Computed values

rutile (TiO2), Mn at the Ti position (Mn_Ti), N↑ − N↓ equivalent to 3 μB at q = 0 and 4 μB at q = -1 by r²SCAN + one-dimensional multiphonon theory with HSE06 coupling (remark: depends on the cell's size; from an extrapolated curve; such values missed their lab check badly, and real capture can be far faster) → direct multiphonon capture cross-section at 300 K (electron capture at charge 0) 3.4e-16 cm²
m-HfO2, complex formed by Ba at the Hf position and Ta at the Hf position (Ba_Hf–Ta_Hf), N↑ − N↓ equivalent to 0 μB at q = +1 and 1 μB at q = 0 by HISS + one-dimensional multiphonon theory with HSE06 coupling (remark: a lower electronic state was found; one charge is never the lowest (negative U); the carrier changes its orbital on the way; the host also self-traps holes; such values missed their lab check badly, and real capture can be far faster) → direct multiphonon capture cross-section at 300 K (hole capture at charge 0) 3.3e-17 cm²
diamond cubic Si (#227), complex formed by substitutional Ge and substitutional Te (Ge_Si–Te_Si), N↑ − N↓ equivalent to 1 μB at q = +1 and 0 μB at q = 0 by HISS + one-dimensional multiphonon theory with HSE06 coupling (remark: depends on the cell's size; from an extrapolated curve; other routes probably dominate; such values missed their lab check badly, and real capture can be far faster) → direct multiphonon capture cross-section at 300 K (electron capture at charge +1) 4.4e-15 cm²
4H-SiC (P63mc), Si on C's site next to interstitial H, on the quasi-cubic site of C, net spin 0 μB at charge +1 and 1 μB at charge 0, in a metastable form at charge 0 by HISS + one-dimensional multiphonon theory with HSE06 coupling (remark: one charge is never the lowest (negative U); other routes probably dominate; such values missed their lab check badly, and real capture can be far faster) → direct multiphonon capture cross-section at 300 K (hole capture at charge 0) 1.1e-21 cm²
wurtzite GaN (P63mc), S on N's site next to a vacancy of Ga, net spin 1 μB at charge -1 and 0 μB at charge -2 by HISS + one-dimensional multiphonon theory with HSE06 coupling (remark: from an extrapolated curve; other routes probably dominate; such values missed their lab check badly, and real capture can be far faster) → direct multiphonon capture cross-section at 300 K (hole capture at charge -2) 1.2e-21 cm²
alpha-Al2O3 (R-3c), Si on Al's site next to interstitial H, net spin 0 μB at charge 0 and 1 μB at charge -1 by HSE06 + one-dimensional multiphonon theory (remark: such values missed their lab check badly, and real capture can be far faster) → direct multiphonon capture cross-section at 300 K (electron capture at charge 0) 6.7e-14 cm², direct multiphonon capture cross-section at 150 K (electron capture at charge 0) 1e-13 cm², direct multiphonon capture cross-section at 450 K (electron capture at charge 0) 5e-14 cm², direct multiphonon capture coefficient at 300 K (electron capture at charge 0) 1.3e-06 cm³/s, activation energy of the capture cross-section near 300 K (electron capture at charge 0) -0.02 eV
wurtzite AlN (#186), complex formed by B at the Al position and a vacancy on the N sublattice (B_Al–V_N), spin state with total moment 1 μB for defect charge -2 and 0 μB for defect charge -3, metastable form of the defect at charge -2 by HSE06 + one-dimensional multiphonon theory (remark: it has rearranged away from the named sites; one charge is never the lowest (negative U); the same atoms are lower as another defect; such values missed their lab check badly, and real capture can be far faster) → direct multiphonon capture cross-section at 300 K (electron capture at charge -2) 1.1e-19 cm², direct multiphonon capture cross-section at 150 K (electron capture at charge -2) 7e-21 cm², direct multiphonon capture cross-section at 450 K (electron capture at charge -2) 3.7e-19 cm², direct multiphonon capture coefficient at 300 K (electron capture at charge -2) 2.3e-12 cm³/s, activation energy of the capture cross-section near 300 K (electron capture at charge -2) 0.09 eV
HfZrO4 (Pc), N on O's site, on the O site with 2 Hf + 1 Zr neighbours at a mean 2.11 Å, net spin 1 μB at charge +2 and 0 μB at charge +1, in a metastable form at charge +1 by HISS + one-dimensional multiphonon theory with HSE06 coupling (remark: the host also self-traps holes; such values missed their lab check badly, and real capture can be far faster) → direct multiphonon capture cross-section at 300 K (hole capture at charge +1) 2.9e-21 cm²
wurtzite ZnO (#186), complex formed by Ga at the Zn position and a vacancy on the O sublattice (Ga_Zn–V_O), N↑ − N↓ equivalent to 1 μB at q = +2 and 0 μB at q = +1 by DD-r²SCAN + one-dimensional multiphonon theory with HSE06 coupling (remark: one charge is never the lowest (negative U); the pair isn't bound at some charges; such values missed their lab check badly, and real capture can be far faster) → direct multiphonon capture cross-section at 300 K (electron capture at charge +2) 1.7e-14 cm²
diamond-cubic Ge (#227), complex formed by substitutional C and substitutional S (C_Ge–S_Ge), N↑ − N↓ equivalent to 1 μB at q = +1 and 0 μB at q = 0 by r²SCAN + one-dimensional multiphonon theory with HSE06 coupling (remark: from an extrapolated curve; such values missed their lab check badly, and real capture can be far faster) → direct multiphonon capture cross-section at 300 K (hole capture at charge 0) 2e-14 cm²
indium gallium zinc oxide (InGaZnO4) (#10), complex formed by Hf at the In position and a vacancy on the Ga sublattice (Hf_In–V_Ga), cations ordered, In site, first shell of 6 O with mean distance 2.19 Å, m_tot = 2 μB at q = 0 and 1 μB at q = -1 by r²SCAN + one-dimensional multiphonon theory with HSE06 coupling (remark: one charge is never the lowest (negative U); near or past the s-wave limit, so it only shows fast capture; depends on where the coupling is taken; such values missed their lab check badly, and real capture can be far faster) → direct multiphonon capture cross-section at 300 K (hole capture at charge -1) 1.3e-13 cm²